Computed values

Formula & Space group & Case & Theory & Peak figure of merit with holes at 900 K for the lattice scaled from 300 K \\
\hline
intermetallic Ba$_3$Sn$_2$ & P4$_3$2$_1$2, tetragonal & - & derived from AMSET without the carriers' screening of phonons (r2SCAN's bands fitted to HSE06's, with spin-orbit coupling), and from the phonons' Boltzmann equation (r2SCAN+rVV10) & 1.034 \\
cadmium beryllium telluride (CdBe$_2$Te$_3$) & Cc, monoclinic & - & derived from AMSET without the carriers' screening of phonons (r2SCAN's bands fitted to HSE06's, with spin-orbit coupling), and from the phonons' Boltzmann equation (r2SCAN) & 0.494 \\
ordered PbSe$_{0.5}$S$_{0.5}$ & R$\bar{3}$m, rhombohedral & - & derived from AMSET without the carriers' screening of phonons (r2SCAN's bands fitted to HSE06's, with spin-orbit coupling), and from the phonons' Boltzmann equation (r2SCAN+rVV10) & 0.873 \\
ZnLiPS$_4$ & I$\bar{4}$, tetragonal & - & derived from AMSET without the carriers' screening of phonons (r2SCAN's bands fitted to HSE06's, with spin-orbit coupling), and from the phonons' Boltzmann equation (r2SCAN+rVV10) & 0.227 \\
hafnium tin oxide (HfSnO$_3$) & R$\bar{3}$, rhombohedral & - & derived from AMSET without the carriers' screening of phonons (r2SCAN's bands fitted to HSE06's, with spin-orbit coupling), and from the phonons' Boltzmann equation (r2SCAN+rVV10) & 0.050 \\
ordered ZnTe$_{0.5}$S$_{0.5}$ & Cm, monoclinic & - & derived from AMSET without the carriers' screening of phonons (r2SCAN's bands fitted to HSE06's, with spin-orbit coupling), and from the phonons' Boltzmann equation (r2SCAN) & 0.32 \\
Zn3SeS2 & Cc & - & derived from AMSET without the carriers' screening of phonons (r2SCAN's bands fitted to HSE06's, with spin-orbit coupling), and from the phonons' Boltzmann equation (r2SCAN) & 0.248 \\
Al$_2$CS & P$\bar{3}$m1, trigonal & temperature: 900, bands: hse06, carriers: holes, doping: 19 & derived from AMSET without the carriers' screening of phonons (r2SCAN's bands fitted to HSE06's, with spin-orbit coupling), and from the phonons' Boltzmann equation (r2SCAN+rVV10) & 0.0436 \\
magnesium antimonide (Mg$_3$Sb$_2$) & P$\bar{3}$m1, trigonal & temperature: 900, bands: hse06, carriers: holes, doping: 19 & derived from AMSET without the carriers' screening of phonons (r2SCAN's bands fitted to HSE06's, with spin-orbit coupling), and from the phonons' Boltzmann equation (r2SCAN+rVV10) & 0.68 \\
Mg4ZnSe5 & R3m & - & derived from AMSET without the carriers' screening of phonons (r2SCAN's bands fitted to HSE06's, with spin-orbit coupling), and from the phonons' Boltzmann equation (r2SCAN) & 0.081 \\
wurtzite MgTe & P63mc & - & derived from AMSET without the carriers' screening of phonons (r2SCAN's bands fitted to HSE06's, with spin-orbit coupling), and from the phonons' Boltzmann equation (r2SCAN+rVV10) & 0.225 \\
calcium tungsten oxide (Ca$_2$W$_3$O$_8$) & Cm, monoclinic & - & derived from AMSET without the carriers' screening of phonons (r2SCAN's bands fitted to HSE06's, with spin-orbit coupling), and from the phonons' Boltzmann equation (r2SCAN+U) & 0.0382 \\
Ca$_3$BN$_3$ & P4/mmm, tetragonal & - & derived from AMSET without the carriers' screening of phonons (r2SCAN's bands fitted to HSE06's, with spin-orbit coupling), and from the phonons' Boltzmann equation (r2SCAN) & 0.163 \\